{"formula": "AlGaIn6P8", "sg": "P1", "xc": "HSE06@PBE", "theoretical band gap [eV]": 1.44}
{"formula": "C4CaMg", "sg": "Cm", "case": "(010) slab, 3.7 Å film", "xc": "PBE", "surface energy [J/m²]": 0.26}